Task: estimate the RPBE ΔSCF on r2SCAN+rVV10 geometries result for a surface W atom (bonded to 10 W, and to C of the adsorbate; 0.1 Å above the adsorbate-free surface's top heavy atom) beside intact adsorbed MeCHO on pristine W(110) (coverage 0.88 per nm²) (remark: its lab check passed, but had no case like this).
Answer: E$_{B}$(W 4f7/2) (E$_{F}$ = 0, calibrated to one experimental line) 31.27 eV and E$_{B}$(W 4f7/2) − E$_{B}$(substrate W 4f7/2) -0.12 eV

Q: What does PBEsol ΔSCF on r2SCAN+rVV10 geometries give for a W atom (in C12H31N4W; bonded to 4 N, and to O of the surface) of reacted W(NtBu)2(NMe2)2 (turned into C12H31N4W (with H from the slab, on O)) on α-SiO$_{2}$(0001) (quartz) with 9.7 geminal Si–OH groups per nm² (coverage 0.70 per nm²) (remark: its lab check passed, but had no case like this; its calibration, in a metal, may not carry over; other products may be lower; less sure for a transition metal in a compound)?
A: The W 4f7/2 core-level binding energy (CLBE, from the surface's pre-adsorption vacuum level, aligned to one measured peak) is 38.32 eV.